Simulation summary

1. CH₂N(CH₂)CH₂ on Pt(111): r²SCAN+rVV10//rev-vdW-DF2 (remark: the same calculation in rev-vdW-DF2 missed its lab check) formation energy relative to CH₄(g), NH₃(g) and H₂(g) 2.08 eV
2. self-trapped holes (a peroxide at charge +2) in amorphous In-Zn oxide (In:Zn = 5:1), on atoms within a few Å of an O site at the top of the valence band, originally bonded to Zn at 1.94 Å, In at 2.08 Å, In at 2.11 Å, Zn at 2.18 Å, Fermi level at the conduction band minimum, against the perfect film: r2SCAN (remark: a learned potential made the glass; not checked against measurements, and a related check on crystals missed; one site in one model) formation energy in charge state +2 0.68 eV